At the optB88-vdW//r2SCAN+rVV10 level, the reaction O-[C4H12NSi]* + MoCl5 → O-MoCl4* + [C4H12NSi]Cl at a full inhibitor layer of bis(dimethylamino)dimethylsilane (bound by SiMe2(NMe2)2 + H* → SiC4H12N* + C2H7N; 2.1 per nm²) on amorphous SiO2 with 4.1 OH per 100 Å² of surface (1.45 nm² cell) (remark: not checked against measurements; one patch of a glass that a learned potential made; the slab has a lower form) shows a transition-state energy (relative to the separated reactants) of 1.47 eV, an activation barrier (from the adsorbed state) of 2.50 eV, a reaction energy (from the separated reactants to the adsorbed products) of -0.12 eV and a reaction energy (from the separated reactants to the separated products) of 0.55 eV.
According to optB88-vdW//r2SCAN+rVV10, the reaction [C4H7O]* + Mo(PhEt)2 → [C4H7O]Mo(PhEt)* + PhEt (Mo(PhEt)2 = bis(ethylbenzene)molybdenum) at a full inhibitor layer of butanal (bound by butanal → C4H7O* + ½ H2; 4.0 per nm²) on bare W(110) (1.48 nm² cell) (remark: not checked against measurements; a structure isn't fully relaxed; from a constrained structure, not a true saddle) has a transition-state energy (relative to the separated reactants) of 1.09 eV and an activation barrier (from the adsorbed state) of 2.11 eV.
At the rev-vdW-DF2//r2SCAN+rVV10 level, the reaction O-[C4H12NSi]* + HfCl4 → O-HfCl3* + [C4H12NSi]Cl at a full inhibitor layer of bis(dimethylamino)dimethylsilane (bound by SiMe2(NMe2)2 + H* → SiC4H12N* + C2H7N; 1.8 per nm²), less one molecule per cell, on amorphous Al2O3 with 7.2 OH per nm² (1.11 nm² cell) (remark: not checked against measurements; an unconfirmed saddle; one patch of a glass that a learned potential made; the slab has a lower form) shows a transition-state energy (relative to the separated reactants) of 0.16 eV and an activation barrier (from the adsorbed state) of 2.41 eV.
According to ωB97M-V//r2SCAN+rVV10, the reaction Mo(CO)6 → MoC6O6(NH2)* (in which the surface's Si-N bond parts, with what it took from the surface in brackets) at a full inhibitor layer of acetylacetone (enol) (bound by Hacac + NH2* → C5H7O2* + NH3; 3.4 per nm²) on NH2/NH-terminated amorphous Si3N4 (4.3 NH2/nm², 4.3 NH/nm²) (1.16 nm² cell) (remark: not checked against measurements; from a constrained structure, not a true saddle; its edge-sharing tetrahedra may be unusually reactive; one patch of a glass that a learned potential made; the slab has a lower form) has a transition-state energy (relative to the separated reactants) of 3.97 eV, an activation barrier (from the adsorbed state) of 4.51 eV and a shift of the transition-state energy by the inhibitor (inhibited less uninhibited surface, each at its best site) of 2.81 eV.